DFT results

| Compound | Symmetry | System | Method | Result | expt. |
|---|---|---|---|---|---|
| rhombohedral WSiC2 | R3m | - | RPBE | D(E) averaged from about 0.2 eV below to about 0.2 eV above EF 0.409 states/eV per atom; mean Fermi speed 3.319 10⁵ m/s | - |
| cubic SrRuO3 | Pm-3m | 2.5 GPa | PBE | D(E) averaged from about 0.2 eV below to about 0.2 eV above EF 0.460 states/eV per atom; near-EF spin polarization -1.55 %; highest spin moment of any atom 1.255 μ_B | SrRuO3 (perovskite, Pnma) at ambient pressure: ordered moment = 1.4 μB (for Ru, neutron diffraction) |
| trigonal HfTiRuN3 | P3m1 | - | PBEsol | D(E) averaged from about 0.2 eV below to about 0.2 eV above EF 0.403 states/eV per atom | - |
| Co2RuSi | Fm-3m | on the lattice of Co2MnSi | LDA | D(E) averaged from about 0.2 eV below to about 0.2 eV above EF 1.583 states/eV per atom; highest spin moment of any atom 0.966 μ_B | - |